| Crystal | Symmetry | Functional | θ_D from the mean sound velocity [K] |
|---|---|---|---|
| CuRbS | P6_3/mmc | DFT-LDA | 305.3 |